compound  symmetry  case  method  remark  result
Ag1 Al1 Hg2 O4  I-42m  -  DFT-HSE06  doubtful  computed minimum direct band gap 0.800 eV
BBr3  P63/m  at 2 GPa  DD-PBE0  -  computed band gap 6.0 eV
Sn2GeSi  P-4m2  -  TASK  -  conduction-band effective mass 0.12 m0
Mo4 Nb3  R3m  -  MACE-MPA-0 (machine-learned potential)  -  elastic stiffness coefficient c44 122.0 GPa; Poisson's ratio (Voigt–Reuss–Hill average) 0.363; longitudinal acoustic velocity (polycrystalline average) 6.317 km s⁻¹; speed of sound (shear waves, polycrystal) 2.929 km s⁻¹; θD^el 384.5 K